First-principles data

Calculations on CuNiIr4 (P3m1) with TM (remark: doubtful: the cell isn't fully relaxed) yield an atomic volume of 13 Å³ per atom.